formula  space group  case  theory  result
monoclinic Zn2GaAl  C2/m  at 8 GPa  DFT (r2SCAN)  cell parameter a 9.039 angstrom; lattice parameter b 2.735 angstrom; length of lattice vector c 4.693 angstrom; volumetric mass density 6.608 g/cm³; average nearest-neighbour interatomic distance 2.698 angstrom; min. Al–1NN distance 2.708 angstrom
ScAuGe  F-43m  -1.6% uniaxial strain along [111]  DFT (r2SCAN)  cell parameter a 6.223 angstrom; volumetric mass density 8.671 g/cm³; average nearest-neighbour interatomic distance 2.671 angstrom; min. Sc–1NN distance 2.684 angstrom; longest center-to-vertex distance in the Sc coordination polyhedron 2.699 angstrom; average transverse strain 0.426 %
monoclinic Na2H2ClF3  Pm  +3% biaxial strain in the (001) plane  hybrid DFT (HSE06)  cell parameter a 5.072 angstrom; lattice parameter b 3.755 angstrom; length of lattice vector c 6.568 angstrom; volumetric mass density 1.864 g/cm³; average nearest-neighbour interatomic distance 1.472 angstrom; min. Na–1NN distance 2.256 angstrom
LiHgBr3  C2/m  -0.5% biaxial strain in the (001) plane  r²SCAN+D3(BJ)  cell parameter a 13.34 angstrom; lattice parameter b 3.945 angstrom; length of lattice vector c 10.92 angstrom; volumetric mass density 5.172 g/cm³; average nearest-neighbour interatomic distance 2.598 angstrom; min. Li–1NN distance 2.594 angstrom